DFT results

formula	symmetry	method	bulk modulus [GPa]
AlO₆TaW	Cmmm	r2SCAN+rVV10	266
Al₂BaSe₄	Cccm	r2SCAN+rVV10	33
Cs₂PbSe₂	P2₁/c	r2SCAN+rVV10	13
Cu₂S	P2₁	r2SCAN+rVV10	104